Compound  Symmetry  System  Functional  Remark  ΔE_sub [eV]
CGeSi2  Pmn2_1  substitutional aluminum on the silicon site (4-fold site), 1-in-16 replacement  PBEsol  -  -0.95
NaMo3Se3  P63/m  Li substituting for Na, 1 in 4  PET-MAD-S 1.6 (machine-learned potential)  -  0.42
Zr2NbC2N  P-3m1  Ta substituting for Nb, 1 in 4  PBEsol  -  -0.16
Hf2SnSiO8  I-4m2  Bi substituting for Sn, 1 in 4  LDA  -  3.25
GeO8SiSn2  Cmmm  substitutional indium on the tin site, 1-in-4 replacement  PBEsol  -  2.09
ordered Ga0.4Al0.6Sb  C2  substitutional tin on the gallium site, 1-in-6 replacement  PW91  doubtful: it includes the strain energy of another functional's geometry  0.80
CsBa2PI2  P-6m2  S substituting for I, 1 in 8  PBE+D3  doubtful: it includes the strain energy of another functional's geometry  0.95
Mo2ReS8Ta  Pmm2  substitutional chlorine on the sulfur site (next to 1 Mo and 2 Ta), 1-in-16 replacement  PET-OMAD-S (machine-learned potential)  doubtful: it includes the strain energy of another functional's geometry  -0.32
Ni3S4  I41/amd  Cu substituting for Ni (4-fold site), 1 in 12  LDA  doubtful: it includes the strain energy of another functional's geometry  0.55
ordered Zr0.5Ti0.5Se2  P2/m  substitutional lanthanum on the zirconium site, +2.4% biaxial strain in the (100) plane, 1/4 doping  r2SCAN  doubtful: it includes the strain energy of another functional's geometry  0.63
CaLiSn  P-6m2  substitutional nickel on the lithium site (3-fold site), 1-in-12 replacement  PET-OMat-S (machine-learned potential)  -  0.82
BCa3N3  P4/mmm  substitutional carbon on the nitrogen site (next to 1 B), 1-in-12 replacement  SevenNet-l3i5+D3(BJ) (machine-learned potential)  -  3.44
sodium chromite  C2/m  substitutional cadmium on the sodium site, 1-in-8 replacement  PBE  -  3.49
CNNbTi  R3m  substitutional hafnium on the titanium site, 1-in-7 replacement  r2SCAN  doubtful: it includes the strain energy of another functional's geometry  0.04
Al2Mg  I4_1/amd  substitutional indium on the aluminum site, +1.5% biaxial strain in the (001) plane, 1/16 doping  PBEsol  -  0.31
LaCu2Ge2  I4/mmm  Ru substituting for Cu, 1 in 10  r2SCAN  -  0.12
Hf3S9SeZr2  Cm  substitutional iodine on the sulfur site (site 4 of 9), 1-in-18 replacement  MACE-MPA-0+D3(BJ) (machine-learned potential)  -  0.41
LiAsF6  R-3  Si substituting for As, 1 in 4  PET-OMat-S (machine-learned potential)  -  -2.58
CsCl-type potassium bromide  -  substitutional tellurium on the bromine site, 1-in-16 replacement  LDA  doubtful: it includes the strain energy of another functional's geometry  3.72
antimony phosphate  P2_1/m  substitutional tin on the phosphorus site, 1-in-4 replacement  PBE+D3(BJ)  doubtful  4.98
PtSeTe  P3m1  As substituting for Se, 1 in 9  PBE+D3(BJ)  -  0.12
ordered W0.5Mo0.5Al5  P312  substitutional iron on the aluminum site (site 5 of 5), 1-in-40 replacement  PET-OMat-S (machine-learned potential)  -  0.61
B4FeNi3  Pm  substitutional molybdenum on the iron site, 1-in-4 replacement  SevenNet-l3i5 (machine-learned potential)  -  0.06
ordered AlP0.25As0.75  Pmm2  substitutional germanium on the arsenic site (site 2 of 2), 1-in-12 replacement  PET-OMat-S (machine-learned potential)  -  1.68